Li8Te3O (Pm-3m) / PBE (remark: doubtful: the cell and its end members may not have kept one structure) / mixing enthalpy with respect to Fm-3m Li2O and Fm-3m Li2Te 163.5 meV/atom